IrDySi3 [I4mm] | r2SCAN | G 66 GPa | Young's modulus E 170 GPa
Bi2NaKO6 [R3] | r2SCAN | net magnetization 0.00 μ_B/atom